DFT results

| compound | case | method | remark | result |
|---|---|---|---|---|
| hydroxylated α-Al2O3(0001), with 15.3 bridging OH per nm² | reaction O-H* + O-SiMe2(NMe2)* → (O)2SiMe2* + HNMe2 (later ligand exchange; following O-H* + SiMe2(NMe2)2 → O-SiMe2(NMe2)* + HNMe2; the grafted Si is bonded to one O of the surface), 1.37 nm² cell | HSE06-D3(BJ)//r2SCAN+rVV10 | not checked against measurements | ΔE_rxn (separated products) 0.47 eV; ΔE_rxn (adsorbed products, before desorption) 0.02 eV; energy of desorption of the gaseous product 0.45 eV |
| W(110): AlH3(N(CH3)3)* -> AlH2(N(CH3)3)* + H* | - | RPBE//rev-vdW-DF2 | it probably has a faster way to split | energy barrier for the surface reaction from the adsorbed initial state 0.10 eV; Ea,app (from the gas-phase reactant) -2.83 eV |